r2SCAN+rVV10 predicts that the band of the O-H stretch of OH bonded to Hf and Si (one mode per cell) at the reacting site before the step Hf-O-H* + SiMe3(NMe2) → Hf-O-SiMe3* + HNMe2 (earlier: HfCl4 binds at O-H and loses Cl as HCl, then H2O replaces the grafted group's Cl with OH, releasing HCl (three times)) on SiO2(101) (α-cristobalite, 4.9 single silanols/nm²) (1.6 nm² cell) (remark: such values missed their lab check in r2SCAN+rVV10) has a band position (harmonic approximation) of 3693 cm^-1, a 0→1 transition wavenumber (Morse oscillator estimate) of 3501 cm^-1 and a harmonic frequency of the deuterated isotopologue (D replacing H) of 2688 cm^-1. DFT (r2SCAN) predicts that the P_In-Vac_In associate in ZB indium phosphide (charge -1, Cs symmetry, local vibrational mode: the 7th highest of 10 found about its light atoms, mostly of atoms other than the defect's P, in a phonon gap) (remark: its lab check passed, but had no case like this; further local modes may be missing) has a harmonic wavenumber ν̃ of 259 cm^-1.